Calculated properties

Calculations on Heusler TiFe2Sn [Fm-3m] with SCAN yield a ΔH<sub>f</sub> of -0.24 eV atom⁻¹. With HSE06, we obtain for Ca2HgPb [Fm-3m] (on the lattice of Ca2HgGe) a lowest Γ-point phonon frequency excluding acoustic modes (imaginary reported as negative) of 64.26 1/cm.